DFT results

formula; system; method; remark; result
hydroxylated monoclinic HfO2(-111), with 2.3 terminal OH and 2.3 bridging OH per nm², then modified (OH replaced by F: 3.1 per nm²); recoil ejection of F from the surface, kick along the outward normal to the F atom, which has 2 F-Hf bonds to the surface and lies 0.81 Å below the highest atom, 1.31 nm² cell at 0 K; HSE06 on r²SCAN geometries; not checked against measurements; energy cost of removing a neutral fluorine atom with all atomic positions fixed 6.80 eV
Si(100)-(2×1), with one H on each dimer atom, then modified (H replaced by Br: 1.7 per nm²); recoil ejection of SiBr from the surface, kick along the outward normal to the group SiBr as a whole, which has 3 Si-Si bonds to the surface and whose Si lies 2.08 Å below the highest atom, 1.18 nm² cell at 0 K; RPBE on r²SCAN geometries; the same calculation in r2SCAN missed its lab check on differences between elements' cohesive energies; frozen-geometry removal energy E_rem of neutral SiBr 5.66 eV